Computed values

At the optB86b-vdW level, FeNi6Ge in P4/mmm shows a density of states within about 0.4 eV of the Fermi level of 0.852 states/eV per atom, a spin polarisation near the Fermi level of -32.99 % and a largest spin moment on one atom of 2.867 μB.
According to optPBE-vdW, Mg14ZrNi in P-6m2 has a density of states within about 0.4 eV of the Fermi level of 0.500 states/eV per atom.
According to DFT-PBEsol, Cr_Mn in MnPt4PdAs in P4/mmm (1 of 4 replaced) has a density of states within about 0.4 eV of the Fermi level of 0.481 states/eV per atom, a spin polarisation near the Fermi level of 51.43 %, a net spin moment of the cell of 16.52 μB and a largest spin moment on one atom of 3.983 μB.
According to BEEF-vdW, Lu3NiGa2In3 in P-62m has a density of states within about 0.4 eV of the Fermi level of 0.320 states/eV per atom.
According to r2SCAN+rVV10, v_Ni^{0} (next to 2 Ni, 3 Sb and 3 Sn) in Ni3Sn2Sb2 in P1 (simulation box of 35 atoms) has a density of states within about 0.4 eV of the Fermi level of 0.408 states/eV per atom.
At the DFT (LDA) level, a neutral He interstitial in WPt6Zn in P4/mmm (32-atom cell) shows a density of states within about 0.4 eV of the Fermi level of 0.565 states/eV per atom.
At the DFT-PBEsol level, TiCr3CuTe8 in R3m shows a density of states within about 0.4 eV of the Fermi level of 0.426 states/eV per atom, a spin polarisation near the Fermi level of 33.96 %, a largest spin moment on one atom of 2.791 μB and an energy of mixing from Ti4CuTe8 and Cr4CuTe8 in the F-43m structure of 1.206 meV/atom.
At the DFT (LDA) level, Zr5In3 in P63/mcm shows a density of states within about 0.4 eV of the Fermi level of 1.076 states/eV per atom.